Simulation summary

Within WC, monoclinic Mo3NbN4 in P2/m is found to have a formation enthalpy of -0.97 eV atom⁻¹.

monoclinic Mo2NbSi6 in C2/m was studied in PBE, where its formation enthalpy equals -0.48 eV atom⁻¹.